When Ge–O bond cleavage in Ge(OH)3-OGe(OH)3 (a cluster model of GeO2) by H3PO4 in aqueous solution (associative attack at 1 molar etchant, with 6 more water molecules included explicitly) is calculated with B3LYP-D4/C-PCM (remark: this method missed its lab check; B3LYP-D4 and ωB97M-V disagree, so the saddle may be misplaced), the Gibbs free energy increase at 25 °C between the two points that define the ωB97M-V barrier is 7.5 kJ/mol.
We ran r²SCAN ΔSCF on r²SCAN+rVV10 geometries on a C atom (in a molecule with no bond to the surface; bonded to 2 H, N and C; one of 4 alike) of intact adsorbed Hf(NEtMe)4 on α-cristobalite SiO2(101) with 2.4 OSiMe3 and 2.4 OH per nm² (coverage 0.61 per nm²) (remark: not checked against measurements; one of several forms of this termination) and found that its C 1s binding energy shift relative to C bonded to 2 H, N and C in gas-phase Hf(NEtMe)4 is -0.65 eV, its initial-state core-level binding-energy shift of C 1s relative to C bonded to 2 H, N and C in TEMAH gas is -0.12 eV and its final-state (screening) contribution to the C 1s core-level shift relative to C bonded to 2 H, N and C in gaseous Hf(NEtMe)4 is -0.53 eV.
When gaseous SiFBr2I (name: dibromofluoroiodosilane) is calculated with binary-encounter-Bethe (BEB) theory on G0W0 levels//ωB97X-D3(BJ) (remark: not checked against measurements), the total electron ionization cross section at 12 eV is 0.713 Å², the total electron ionization cross section at 15 eV is 3.36 Å², the total electron ionization cross section at 20 eV is 7.46 Å², the total electron ionization cross section at 30 eV is 12.7 Å², the total electron ionization cross section at 50 eV is 16.3 Å² and the total electron ionization cross section at 70 eV is 16.7 Å².
When a Ga atom (bonded to 5 O at 1.82 to 2.20 Å) in amorphous Ga-Zn oxide (Ga:Zn = 5:1) (defect-free, quenched sample 4) is calculated with LAK on r²SCAN geometries (remark: such values missed their lab check; a learned potential made the glass), the nuclear quadrupole coupling constant C_Q of ⁷¹Ga is 24.3 MHz.